{"compound": "Ba2BiMgSe5", "space_group": "Cmc21", "method": "r2SCAN+rVV10", "Se 4p-band center vs. EF (occupied states) [eV]": -1.45}
{"compound": "Ca3Cu2Ge2P4", "space_group": "P-3m1", "method": "r2SCAN+rVV10", "P 3p-band center vs. EF (occupied states) [eV]": -3.75}
{"compound": "La6Ge2SbSe3", "space_group": "C2/m", "method": "r2SCAN+rVV10", "Se 4p-band center vs. EF (occupied states) [eV]": -3.90}
{"compound": "TlAuSnTe2", "space_group": "P2/c", "method": "r2SCAN+rVV10", "Te 5p-band center vs. EF (occupied states) [eV]": -2.83}